{"formula": "Cs2LiO4V", "sg": "Cmc2_1, orthorhombic", "xc": "r2SCAN+rVV10", "remark": "doubtful", "hole eff. mass (directional harmonic avg.) [mₑ]": 4.414}
{"formula": "ordered Hf0.75Zr0.25S2", "sg": "P-3m1, trigonal", "case": "atomically thin sheet, 1 monolayer", "xc": "WC", "hole eff. mass (directional harmonic avg.) [mₑ]": 0.242}
{"formula": "AlCu3In2O6", "sg": "C2/m, monoclinic", "xc": "DFT-PBE", "remark": "doubtful", "hole eff. mass (directional harmonic avg.) [mₑ]": 2.854}
{"formula": "ordered In0.25Ga0.5Al0.25Sb0.25As0.75", "sg": "Cm, monoclinic", "xc": "DFT-r2SCAN", "hole eff. mass (directional harmonic avg.) [mₑ]": 0.109, "excess enthalpy over a mechanical mixture of Cm InGa2AlSb4 and Cm InGa2AlAs4 [meV atom⁻¹]": 19.59}
{"formula": "AlIn2N6Sc3", "sg": "P2/m, monoclinic", "xc": "DFT-r2SCAN", "hole eff. mass (directional harmonic avg.) [mₑ]": 0.341, "excess enthalpy over a mechanical mixture of P2/m Sc5AlN6 and P2/m In5AlN6 [meV atom⁻¹]": 29.19}
{"formula": "Sr2TiSnO6", "sg": "P4/mmm", "xc": "rSCAN", "remark": "doubtful", "hole eff. mass (directional harmonic avg.) [mₑ]": 1.164}
{"formula": "ordered CrCl1.5Br1.5", "case": "atomically thin sheet", "xc": "DFT (LDA)", "hole eff. mass (directional harmonic avg.) [mₑ]": 3.070, "largest atomic spin magnetic moment [μB]": 3.117}
{"formula": "CdS4SiZn", "sg": "Imma, orthorhombic", "xc": "DFT-PBE", "hole eff. mass (directional harmonic avg.) [mₑ]": 1.173, "Voigt–Reuss–Hill shear modulus [GPa]": 25.12, "aggregate Young's modulus Y (VRH) [GPa]": 67.62, "highest Γ-point phonon frequency of the simulation cell [cm-1]": 413.5, "Poisson's ratio (Voigt–Reuss–Hill average)": 0.346, "polycrystalline longitudinal sound velocity [km/s]": 5.172}
{"formula": "Ga3AsP2O12", "sg": "C2", "xc": "DFT-PBEsol", "remark": "doubtful", "hole eff. mass (directional harmonic avg.) [mₑ]": 3.568}
{"formula": "B2O3 (boric oxide)", "sg": "R-3c, rhombohedral", "case": "atomically thin sheet, 1 monolayer", "xc": "rev-vdW-DF2", "hole eff. mass (directional harmonic avg.) [mₑ]": 1.271}
{"formula": "In3Se2S", "sg": "Cm", "case": "sheet, 2 layers", "xc": "PBE+D3(BJ)", "remark": "doubtful", "hole eff. mass (directional harmonic avg.) [mₑ]": 1.872}
{"formula": "ordered Sc0.6Al0.4N", "sg": "Immm, orthorhombic", "xc": "DFT-PBE", "hole eff. mass (directional harmonic avg.) [mₑ]": 0.414}